{"compound": "monoclinic Zn7MgO8", "space_group": "Cm", "system": "+1.6% (100) biaxial strain", "method": "DFT (PBEsol)", "hole conductivity effective mass (directional harmonic mean) [mₑ]": 0.521, "total energy per atom referenced to zero strain [meV per atom]": 3.077, "average in-plane stress (tensile positive) [GPa]": 2.724}
{"compound": "tetragonal NbScO4", "space_group": "I41/amd", "method": "DFT (PBEsol)", "softest optical mode frequency at q = 0 (negative if unstable) [1/cm]": -61.98, "direction-averaged optical dielectric constant": 4.766, "long-wavelength index of refraction (isotropic average)": 2.183, "optical anisotropy Δn (n_e − n_o)": 0.091}
{"compound": "TiSe2", "space_group": "Pnma", "method": "PET-MAD-S 1.6 (machine-learned potential)", "remark": "doubtful: it includes the strain energy of another functional's geometry", "heat of formation [eV/atom]": -1.23}
{"compound": "monoclinic Co5Te8", "space_group": "C2/m", "method": "N12", "remark": "doubtful: it includes the strain energy of another functional's geometry", "heat of formation [eV/atom]": -0.30}